First-principles data

## ScHf2N3 [Immm, orthorhombic]
AM05 results
calculated band gap: 0.00 eV

## InSbGeTe4 [R3m, rhombohedral], +1% biaxial strain parallel to (0001)
TASK results
calculated band gap: 0.48 eV

## InAlSb2 [P-4m2]
HISS+SOC results
calculated band gap: 1.35 eV

## In3Pb [Pm-3m, cubic]
HSE06 results
calculated band gap: 0.00 eV

## ordered Na0.5Li1.5Se [P-4m2, tetragonal], lattice fixed to that of NaLi3Te2
HSEsol results
calculated band gap: 2.99 eV

## SnHfO3 [P2_1/m, monoclinic], lattice fixed to that of PbHfO3
HSE06 results
calculated band gap: 2.74 eV

## Zn2GeSiN4 [I-42m, tetragonal], uniaxially strained by -2% along [001]
evGW0@r²SCAN results
calculated band gap: 3.65 eV

## thortveitite-type In2Si2O7, uniaxially strained by -1% along [001]
HSE06 results
calculated band gap: 4.74 eV

## HfNbVN3 [Cm, monoclinic]
HSE06 results
calculated band gap: 0.00 eV

## ZrNi2Si2 [I4/mmm, tetragonal], -2.25% (110) biaxial strain, out-of-plane dimension fixed
HSE12s results
calculated band gap: 0.00 eV

## La3LuAu4O4 [I4mm, tetragonal]
PBEsol results
calculated band gap: 0.00 eV

## Au2CdSiSeS2Te [Cm, monoclinic]
HSE06 results
calculated band gap: 0.97 eV

## AuS2Br [C222_1, orthorhombic]
HSE06+D3 results
calculated band gap: 1.66 eV

## HfPtS3Se [P3m1, trigonal]
HSE06+D3(BJ) results
calculated band gap: 0.76 eV

## HfZrCu [P4/nmm, tetragonal]
LDA results
calculated band gap: 0.00 eV

## zinc-blende SiGe [F-43m]
PBEsol results
calculated band gap: 0.47 eV
lab value: Si0.5Ge0.5 (alloy, amorphous): optical gap = 1.43 eV (film, hydrogenated a-Si,Ge:H, about 50 at.% Ge, magnetron sputtered, Tauc plot)